First-principles data

Q: What does RPBE on rescaled r2SCAN geometries give for (111) cleavage through a layer of substitutional V on Cu sites in Cu (space group Fm-3m) (Γ_V = 4.52 nm⁻² (1 per 4 primitive 2D cells), cell charge q = 0, cleaved between atomic planes spaced by 2.06 Å) (remark: the same calculation in r2SCAN missed its lab check)?
A: The change in the relaxed work of separation per V atom (its segregation energy from the crystal to the new surface, negative if it embrittles) is 0.25 eV and the relative change in the relaxed work of separation (from the pure crystal's) is 7.7 %.

Q: What does rev-vdW-DF2 give for the band of the Si-O stretch of OH bonded to Hf and Si (mixed with the motion of the slab's own bonds; one mode per cell) at the reacting site before the step O-HfCl3* + N2H4 → O-HfCl2(NHNH2)* + HCl (earlier: HfCl4 binds at O-H and loses Cl as HCl) on (101) surface of α-cristobalite SiO2 with 4.9 Q³ silanols/nm² (1.6 nm² surface cell) (remark: not checked against measurements; less sure, as it couples to atoms that were held)?
A: The infrared intensity (per cell, field normal to the surface) is 45 km/mol.